DFT results

PtSnS3Se (space group Pm) by HLE16 => CBM effective mass 0.72 m_e